DFT results

r2SCAN+D4 gives AlRhTe4 (P2/m) a G-modulus of 25 GPa and an E-modulus of 66 GPa.
r²SCAN predicts that alpha-Pb₃V₂O₈ has a G-modulus of 22 GPa and an E-modulus of 56 GPa.
r2SCAN+U gives Tl4Ca8FeTiNb10O39 (P1) a G-modulus of 36 GPa and an E-modulus of 92 GPa.
r2SCAN+U predicts that MoTeO₆ (P321, #150) has a G-modulus of 83 GPa and an E-modulus of 193 GPa.
r²SCAN gives ScWB₂ (Cmcm, #63) a G-modulus of 126 GPa and an E-modulus of 311 GPa.
r²SCAN gives ThCr2Si2-type YIr₂Si₂ a G-modulus of 115 GPa and an E-modulus of 287 GPa.
r2SCAN+U+rVV10 predicts that CuTc₂O₈ (P-1, #2) has a G-modulus of 15 GPa and an E-modulus of 38 GPa.
r2SCAN+rVV10 gives Cs₂₀Li₂Ag₈BiTa₉Te₄₀ (F222, #22) a G-modulus of 5 GPa and an E-modulus of 14 GPa.